| crystal | case | functional | remark | result |
|---|---|---|---|---|
| Br(ads) on bare p(2×2) Si(100) with buckled Si–Si dimers | at an adsorbate coverage of 0.85 per square nanometre | r2SCAN+rVV10 | this method missed its lab check | binding energy to the surface (negative if bound) -3.55 eV; ΔE_ads relative to ½ Br2(g) -2.38 eV |
| BF3 adsorbed on α-cristobalite SiO2(101) with 4.9 single silanols per nm² | coverage 0.61 per nm², intact | r2SCAN+rVV10 | this method missed its lab check | binding energy to the surface (negative if bound) -0.71 eV |
| octamethylcyclotetrasiloxane adsorbed on hydroxylated α-Al2O3(0001), with 15.3 bridging OH per nm² | non-dissociative adsorption, θ = 0.73 nm⁻² | r2SCAN+rVV10 | not checked against measurements | binding energy to the surface (negative if bound) -1.05 eV |